First-principles data

- orthorhombic SnSrS3 [Cmcm, No. 63]: HSE12+SOC average volume per atom 23 Å³ per atom
- rhombohedral HgB2GeO6 [R-3, No. 148]: r²SCAN calculated bandgap 2.7 eV
- orthorhombic Sn3Sr4Si [Pmm2, No. 25], +1.5% uniaxial deformation along [001]: r²SCAN a 4.416 Å, lattice parameter b 5.021 Å, cell length c 12.08 Å, calculated density 4.556 g/cm^3, mean nearest-neighbour (NN) spacing 3.136 Å, shortest Si–neighbor distance in the first coordination shell 2.782 Å
- hexagonal Ag2Ba [P6/mmm, No. 191]: r²SCAN lowest Γ-point phonon frequency excluding acoustic modes (imaginary reported as negative) 68.50 1/cm